Computed values

formula	symmetry	theory	remark	enthalpy of formation [eV atom⁻¹]
ScNaCs$_{2}$H$_{6}$	Fm$\bar{3}$m	WC	-	-0.44
Ga$_{4}$PBi$_{3}$	P$\bar{4}$3m	DFT (LDA)	-	0.01
Mo$_{2}$S$_{2}$SeTe	R3m	DFT (LDA)	doubtful: it includes the strain energy of another functional's geometry	-0.74
Sc$_{6}$S$_{5}$	C2/m	DFT (r2SCAN)	-	-1.96
Al$_{2}$CuSe$_{3}$I	Cm	rev-vdW-DF2	doubtful: it includes the strain energy of another functional's geometry	-0.75
InTeS$_{2}$	R$\bar{3}$m	PET-OMAD-S (machine-learned potential)	-	-0.30
SrRuPb2O6	P21/c	mBEEF	doubtful: it includes the strain energy of another functional's geometry	-1.56
Co$_{3}$VSe$_{4}$	P$\bar{4}$3m	DFT (LDA)	doubtful: it includes the strain energy of another functional's geometry	-0.37
Co$_{9}$MoTa$_{2}$	P$\bar{3}$m1	OFR2	doubtful: it includes the strain energy of another functional's geometry	-0.16
YAu4Zn3	R-3m	PET-MAD-S 1.6 (machine-learned potential)	-	-0.47
W$_{2}$MoTaB$_{2}$	Cmmm	BEEF-vdW	doubtful: it includes the strain energy of another functional's geometry	-0.38
SnNiLa$_{3}$	P6$_{3}$/mmc	DFT (r2SCAN)	-	-0.50